First-principles data

trigonal La2Fe3 (space group P-3m1), (10-10) face, 7.0 Å film by r2SCAN → density of states within about 0.2 eV of the Fermi level 0.763 states/eV per atom, spin polarisation near the Fermi level -21.95 %, largest spin moment on one atom 2.405 μB
Cd2SSe (space group Pmmn), (100) surface, 5.8 Å film by r2SCAN+D3(BJ)-ATM → density of states within about 0.2 eV of the Fermi level 0.217 states/eV per atom
orthorhombic VPd (space group Pnma), (110) face, 7.9 Å film by HSE06 → density of states within about 0.2 eV of the Fermi level 0.589 states/eV per atom
CrCu8 (space group I4/mmm), (001) surface, 7.3 Å film by HSE06 → density of states within about 0.2 eV of the Fermi level 0.265 states/eV per atom, spin polarisation near the Fermi level -3.23 %, largest spin moment on one atom 4.122 μB
MgScNi (space group P4/mmm) by r2SCAN → density of states within about 0.2 eV of the Fermi level 0.647 states/eV per atom
tetragonal La3Cu2Zn (space group P4/mmm), (110) face, 7.7 Å film by rev-vdW-DF2 → density of states within about 0.2 eV of the Fermi level 1.057 states/eV per atom
trigonal Hf3ZrC2Sn2 (space group P3m1), (11-20) face, 6.6 Å film by r2SCAN → density of states within about 0.2 eV of the Fermi level 0.560 states/eV per atom
Sr2Ag2In (space group C2/c) by PBEsol → density of states within about 0.2 eV of the Fermi level 0.618 states/eV per atom, shear modulus (Hill average) 16.47 GPa, Young's modulus (Hill average) 43.62 GPa, Poisson's ratio (Hill average) 0.325, longitudinal speed of sound in a polycrystal 3.208 km/s, transverse speed of sound in a polycrystal 1.635 km/s